Computed values

- SnInIr (space group F-43m): r²SCAN shear modulus 37 GPa, Young's modulus 101 GPa
- nitratine (NaNO3) (space group R-3c): GGA-PBE shear modulus 13 GPa, Young's modulus 33 GPa [observed: shear modulus = 12 GPa (nitratine, single crystal, 298 K, isotropic average)]
- Al2NiCo (space group P4/mmm): r²SCAN shear modulus 104 GPa, Young's modulus 262 GPa
- NiFeGe (space group Pnma): r²SCAN shear modulus 61.5 GPa, Young's modulus 163 GPa